Computed values

When the (001) surface of Nb2Ni7 (space group C2/m) (5.9 Å film) is calculated with rMS-RPBEl (remark: doubtful: it includes the strain energy of another functional's geometry), the surface energy γ is 2.54 J/m².
When Mg2ZrTiO6 (space group R3, No. 146) is calculated with SevenNet-0+D3(BJ) (machine-learned potential), the v_t (polycrystal) is 4.204 km s⁻¹ and the Θ_D (elastic) is 629.0 K.
When Ag5BiTe6 (space group C2/m, No. 12) is calculated with DFT (r2SCAN), the cell length a is 7.314 Å, the unit-cell parameter b is 12.58 Å and the c-axis length is 7.332 Å.
We ran DFT (r2SCAN) on the (010) face of La8AuZn2 (space group C2/m, No. 12) (7.8 Å thick) and found that its work function is 3.03 eV.
When the (11-20) face of Mn2IrN (space group P-6m2, No. 187) (11.9 Å thick) is calculated with DFT (r2SCAN) (remark: doubtful: the cells may be in different spin or electronic states, so their differences needn't come from the stated change), the total magnetic moment per atom is 0.99 μB per atom.
We ran MS-B86bl on a (110) film of Zr2NbIn (about 12 Å thick, with Sn for the outermost In) and found that its electronic density of states near the Fermi level (within about 0.2 eV) is 1.163 states/eV per atom.
When the In_Al defect (site 1 of 3) in PtCuAl6 (space group P4/mmm, No. 123) (substituted fraction x = 1/24) is calculated with DFT (r2SCAN), the electronic density of states near the Fermi level (within about 0.4 eV) is 0.339 states/eV per atom.
We ran MS-PBEl on the (10-11) face of Pd2AuSn4 (space group R-3m, No. 166) (11.2 Å thick) (remark: doubtful) and found that its work function is 4.25 eV.
When the S_Te defect in Rb2TeCl2Br4 (space group I4/m, No. 87) (substituted fraction x = 1/4) is calculated with hybrid DFT (HSE06), the substitution energy is 2.72 eV.
When a neutral Ga vacancy (4-fold site) in Sr2Au3Ga6 (space group P31m) (33-atom cell, from the pure elements) is calculated with r2SCAN+SOC (remark: doubtful: it includes the strain energy of another functional's geometry), the defect formation energy is 1.28 eV.
When the Ga_Si defect in a sheet of SiTe (substituted fraction x = 1/18) is calculated with r2SCAN+D3(BJ)-ATM (remark: doubtful), the work function is 4.52 eV.
When the (110) surface of V3Ir (space group Fm-3m) (8.4 Å film) is calculated with DFT-PBEsol, the calculated electronic band gap is 0.00 eV. In the lab, bulk V3Ir (A15, Pm-3n) shows a band gap of 0 eV (a metal, no gap).
We ran DFT-PBEsol on the (100) face of Zr2TiGe2 (space group P4/mbm, No. 127) (10.4 Å thick) and found that its surface energy γ is 2.37 J/m².
When the (010) face of YbBr2 (space group Pnnm, No. 58) (16.9 Å thick) is calculated with DFT (r2SCAN) (remark: doubtful: two programs disagree under PBEsol; 4f levels left out), the ionization energy is 7.72 eV.
We ran hybrid DFT (HSE06) on WRuNi2 (space group P4/mmm, No. 123) and found that its electronic density of states near the Fermi level (within about 0.4 eV) is 0.496 states/eV per atom.
When the (001) face of KNaZnSe2 (space group C2/c, No. 15) (10.8 Å thick) is calculated with PET-OMat-S (machine-learned potential), the surface energy γ is 0.22 J/m².